{"formula": "otherwise hydrogen-covered (11-20) face of 4H-SiC", "case": "reaction SiH2(g) + CH3* → CH2(SiH3)* (insertion in a surface bond) at a surface Si atom, hydrogen attached to an adjacent carbon atom, in-plane cell area 1.07 nm²", "xc": "r2SCAN+rVV10", "remark": "charges from the smooth valence density", "total atomic charge from Bader analysis of the atoms that came from the gas, at the TS [e]": 0.47, "total Bader charge of the atoms that came from the gas, with the products adsorbed [e]": 1.33}
{"formula": "clean bixbyite Y2O3(111) surface", "case": "etch step CH3Cl(g) → CH3 (on 1 O) + Cl (on 3 Y) (CH3Cl breaking its C-Cl bond), computational cell spanning 1.94 nm² in the surface plane", "xc": "r2SCAN+rVV10", "remark": "charges from the smooth valence density", "q_Bader(TS) summed over the atoms from the gas [e]": -0.21, "total Bader charge of the gas-derived atoms in the adsorbed product state [e]": -0.29}